Computed values

| formula | symmetry | functional | formation energy per atom [eV atom⁻¹] | measured |
|---|---|---|---|---|
| PbTi3O7 | P21/m | DFT (r2SCAN) | -2.98 | - |
| rhombohedral Sb2Te3 | R-3m, #166 | rev-vdW-DF2 | -0.12 | formation enthalpy = -56.5 kJ/mol (rhombohedral, 298 K) |
| hexagonal Na3As | P6/mmm, #191 | r2SCAN+rVV10 | -0.45 | Na3As (P63/mmc): formation enthalpy = -205 kJ/mol (single crystal, 298.15 K) |
| trigonal CaZr2N3 | P-3m1, #164 | DFT (r2SCAN) | -1.84 | - |
| Mo4SeS7 | P63mc | DFT (r2SCAN) | -0.95 | - |
| orthorhombic Sc2NiGe6 | Cmmm, #65 | DFT (r2SCAN) | -0.44 | - |
| Co4Ni3Sn7 | P6/mmm | DFT (r2SCAN) | -0.04 | - |
| monoclinic RbAlTe2 | C2/c, #15 | r2SCAN+rVV10 | -0.94 | - |
| orthorhombic Co2SeS3 | P212121, #19 | DFT (r2SCAN) | -0.39 | - |
| tetragonal CsRh4Ge2As | P4/nmm, #129 | DFT (PBEsol) | -0.46 | - |
| KBaYH6 | F-43m | DFT (r2SCAN) | -0.32 | - |
| triclinic Nd8PoO3(AsO4)7F | P1, #1 | DFT (r2SCAN) | -2.52 | - |
| triclinic Ca2PbZrSi2O10 | P-1, #2 | DFT (r2SCAN) | -2.92 | - |
| monoclinic Sc3Zr4N8 | C2/m, #12 | DFT (r2SCAN) | -1.94 | - |
| Ti2PSe2 | P-3m1 | DFT (r2SCAN) | -1.29 | - |
| tetragonal Cs2MgGeTe4 | I-42m, #121 | HSE06+D3 | -0.85 | - |
| Zr6Pb2C3Bi4 | C2/m | DFT (r2SCAN) | -0.63 | - |
| tetragonal RbLaRu4As4 | P4/mmm, #123 | DFT (r2SCAN) | -0.68 | - |
| orthorhombic V4RuPt7 | Cmm2, #35 | DFT (LDA) | -0.49 | - |
| V2CdC | P-3m1 | DFT (r2SCAN) | -0.39 | - |
| tetragonal LiAlO2 | P41212, #92 | DFT (r2SCAN) | -2.96 | formation enthalpy = -1188.7 kJ/mol (γ, 298.15 K, solution calorimetry) |
| monoclinic ZrNb2WMoO13 | Pm, #6 | DFT (r2SCAN) | -2.65 | - |
| tetragonal ZrSe | P4/nmm, #129 | DFT (r2SCAN) | -1.40 | - |
| cubic Ni3PtN | Pm-3m, #221 | DFT (r2SCAN) | -0.04 | - |
| hexagonal TiMoC2 | P-6m2, #187 | DFT (r2SCAN) | -0.44 | - |
| tetragonal Ni2Pt7 | I4/mmm, #139 | DFT (r2SCAN) | -0.08 | - |
| trigonal Cd2SCl2 | P-3m1, #164 | HSE06+D3 | -1.05 | - |
| rhombohedral Y2MgO2Se2 | R-3m, #166 | r2SCAN+rVV10 | -2.90 | - |
| SnAs2 | Pnnm | DFT (r2SCAN) | 0.01 | - |
| trigonal NiIrPt | P-3m1, #164 | DFT (LDA) | -0.01 | - |
| cubic VSeS | F-43m, #216 | DFT (r2SCAN) | -0.91 | - |
| norbergite-type Al3BO6 | - | hybrid DFT (HSE06) | -3.00 | - |